Computed values

Crystal & Symmetry & Case & Functional & Remark & Result \\
\hline
monoclinic ZnPb$_{2}$I$_{6}$ & C2/m & - & HISS & - & calculated smallest direct gap 3.252 eV \\
tetragonal Nb$_{2}$MoRu$_{4}$Ir & P4/mmm & - & GGA-PBEsol & - & phonon-limited resistivity at 300 K 22.7 μΩ cm \\
tetragonal MgScSi$_{2}$ & P4/mmm & - & r²SCAN & - & formation energy -0.30 eV/atom \\
cubic Mg$_{3}$SnO & Pm-3m & - & r²SCAN & without LO-TO splitting & highest zone-center phonon frequency 321 cm-1 \\
tetragonal NiAu$_{4}$Ag & P4/mmm & - & r2SCAN+rVV10 & - & formation energy 0.01 eV/atom \\
FeCo2Pt6Ni3 & C2/m & - & SevenNet-0 (machine-learned potential) & - & volume 13.5 Å³/atom \\
tetragonal Ag$_{8}$Al & I4/mmm & under biaxial strain of +3% in the (110) plane & HISS & - & volume 17.6 Å³/atom \\
AlZn2SbSO5 & P1 & on the lattice of ScZn2SbSO5 & r²SCAN & - & mean distance to the nearest neighbour 2.009 Å; mean distance from the Al site to its 5 nearest neighbours 2.037 Å \\